RPBE//rev-vdW-DF2 run on loss of one F atom from adsorbed Al(CH3)2F to the Ru(0001) surface, leaving Al(CH3)2* and F* (remark: only an estimate, as no saddle converged; a reactant or product has no intact minimum) finished: apparent activation barrier, referenced to the gas-phase reactant = 0.39 eV